Simulation summary

- LuAu2 (I4/mmm): anisotropic Eliashberg theory in PBEsol superconducting temperature by anisotropic Eliashberg theory 0.0 K